Computed values

Ti4NiGe3(1 0 1) slab in I4/mcm, 11.0 Å film | HISS (remark: doubtful) | workfunction: 3.96 eV
CaBiO2I in Cmcm, N_O, 1 in 12 | DFT-PBEsol | substitutional energy: 5.11 eV
YZr4N4 in I4/m | HISS | near-Fermi-level density of states (DOS, window half-width ≈ 0.2 eV): 0.273 states/eV per atom
TiHf2NbO8(1 0 0) slab in Cmmm, 10.1 Å film | DFT-r2SCAN | E_surf: 1.24 J/m²
SnGeS2Se2 in P2_1/m, 2D form, 1 layer | DFT-r2SCAN | orientationally averaged effective hole mass (harmonic average): 0.528 m_e
RbPbTlBr6 in P312, (11-20) surface, 7.5 Å film | DFT-HSE06 | E_surf: 0.04 J/m²
ZrMnPt2(1 0 0) slab in I-4m2, 3.9 Å film | vdW-DF-C09 | workfunction: 3.03 eV
zinc-blende InAs in F-43m, neutral In vacancy, 32-atom cell, As-rich | DFT-PBEsol (remark: doubtful) | E_form: 2.49 eV
Ti3Ru(1 1 0) slab in P4/mmm, 6.4 Å film | r2SCAN+SOC | near-Fermi-level density of states (DOS, window half-width ≈ 0.2 eV): 1.035 states/eV per atom
CaCu2In in Pmma, neutral In vacancy, 32-atom cell, from the pure elements | MACE-MPA-0 (machine-learned potential) | E_form: 1.20 eV
CrCo5As in P4/mmm, V_Cr (q = 0), 28-atom cell, from the pure elements | PET-OMat-S (machine-learned potential) | E_form: 2.94 eV
W2AlInO8 in C2/c | EV93 | near-Fermi-level density of states (DOS, window half-width ≈ 0.4 eV): 0.418 states/eV per atom
Sr2CrNbO6 in C2/m, V_Sr (q = 0), 30-atom cell | r2SCAN+rVV10 (remark: not the ground state) | total magnetic moment per cell: 7 μB | largest atomic spin magnetic moment: 2.077 μB
InGa5N3As3 in P3m1, C substituting for N (site 1 of 3), 1 in 12 | DFT-PBEsol | computed HOMO-LUMO gap: 0.000 eV
BaSi2 (barium silicide) in P6/mmm, Cu_Si, 1 in 24 | DFT-r2SCAN (remark: doubtful: the cells may differ in a second way, such as a distortion that only some of them made, so their differences needn't come from the stated change) | substitutional energy: -0.99 eV
ZrB12 (zirconium dodecaboride) in Fm-3m, (0 0 1) slab, 3.7 Å film | DFT-r2SCAN | workfunction: 6.06 eV
MgSc3Au2 in P4/mmm, Au_Sc (q = 0) (14-fold site), 54-atom cell, from the pure elements | DFT-r2SCAN | E_form: 0.21 eV
Mg4Zn4S5Te3 in P3m1, V_Te (q = 0) (site 1 of 3), 64-atom cell | DFT-HSE06 | computed largest gap near E_F: 1.001 eV | computed HOMO-LUMO gap: 1.001 eV
ScZrSnC(10-10) slab in P6_3mc, 11.6 Å film | DFT-r2SCAN | workfunction: 3.32 eV
V2Mo2Ge3Si5 in Amm2, Mn substituting for V (next to 3 Ge and 7 Si), 1 in 6 | DFT (LDA) (remark: doubtful: it includes the strain energy of another functional's geometry) | substitutional energy: 0.49 eV
Pt5PdAg2 in C2/m, neutral Pd-on-Ag antisite, 32-atom cell, from the pure elements | DFT-PBEsol | E_form: -0.15 eV
BSeS in P-1, As_Se, 1 in 12 | DFT (LDA) | computed largest gap near E_F: 0.898 eV | computed HOMO-LUMO gap: 0.176 eV
rock-salt TaC in Fm-3m, Cu substituting for Ta, 1 in 16 | DFT-PBEsol (remark: doubtful) | substitutional energy: 4.72 eV
In6P5As(1 0 0) slab in C2, 6.3 Å film | HISS | valence band maximum below the vacuum level: 5.76 eV
HfZr3W4Ag4 in I4mm | PET-OMat-S (machine-learned potential) | enthalpy of formation: -0.02 eV/atom
Hf4FePt in P4/mcc, Al substituting for Fe, 1 in 4 | HISS | near-Fermi-level density of states (DOS, window half-width ≈ 0.4 eV): 0.699 states/eV per atom
Li2CdGeS4 in Pmn21 | DFT-PBEsol | enthalpy of formation: -0.88 eV/atom
Sr2GeO4 (strontium orthogermanate) in P2_1/m, (1 1 0) slab, 7.9 Å film | DFT-PBEsol | E_surf: 0.93 J/m²
GaBN2(11-20) slab in P3m1, 8.6 Å film | DFT-r2SCAN | E_surf: 0.58 J/m²
W2MoAl3N6 in P3m1 | DFT-PBEsol (remark: doubtful: the cell's symmetry or starting geometry may have kept it from a lower structure) | near-Fermi-level density of states (DOS, window half-width ≈ 0.4 eV): 0.398 states/eV per atom | largest atomic spin magnetic moment: 0.000 μB
KTlO(0 1 0) slab in C2/m, 7.2 Å film | PBEsol+D3(BJ) | valence band maximum below the vacuum level: 3.39 eV
NbWSi2C4 in P3m1, N substituting for C (next to 1 Si and 3 W), 1 in 16 | r2SCAN+D3(BJ)-ATM | near-Fermi-level density of states (DOS, window half-width ≈ 0.4 eV): 0.303 states/eV per atom